The carbon–vacancy complex (C<sub>N</sub>–Va<sub>Al</sub>) in wurtzite aluminum nitride (P6<sub>3</sub>mc) (charge -1, spin 1/2, about Cs symmetry, nucleus: Al with 4 N at 1.86 to 1.89 Å, 1.89 Å from the atom with the most spin) was studied in HSE06 hybrid DFT (remark: this charge is never the stable one), where its quadrupole coupling eQVzz/h of ²⁷Al equals -4.46 MHz, its field-gradient asymmetry η equals 0.87, its net spin on the atom (in its Voronoi cell) equals 0.002 electrons, its net s spin on the atom (in its PAW sphere) equals -0.003 electrons, its net p spin on the atom (in its PAW sphere) equals -0.005 electrons and its net d spin on the atom (in its PAW sphere) equals 0.004 electrons.